crystal & functional & result \\
\hline
SiHCl adsorbed on the Co/Si termination of CoSi$_{2}$(110) & rev-vdW-DF2 & smallest bond length between Si of the adsorbate and Co of the surface 2.25 Å; shortest bond from adsorbate Si to surface Si 2.39 Å; Si–H bond length in the adsorbate 1.49 Å; Si–Cl bond length in the adsorbate 2.08 Å \\
SiF$_{2}$ adsorbed on the Co/Si termination of CoSi(100) & rev-vdW-DF2 & smallest bond length between Si of the adsorbate and Co of the surface 2.10 Å; shortest bond from adsorbate Si to surface Si 2.90 Å; F–Si bond length in the adsorbate 1.60 Å \\
Si(CH$_{3}$)(OC(CH$_{3}$)(CHC(CH$_{3}$)(O)))/Co(0001) adsorption system & rev-vdW-DF2 & smallest bond length between Si of the adsorbate and Co of the surface 2.24 Å; smallest bond length between C of the adsorbate and Co of the surface 2.01 Å; smallest bond length between O of the adsorbate and Co of the surface 1.98 Å; C–Si bond length in the adsorbate 1.88 Å; Si–O bond length in the adsorbate 1.70 Å; largest O-C bond length inside the adsorbate 1.39 Å \\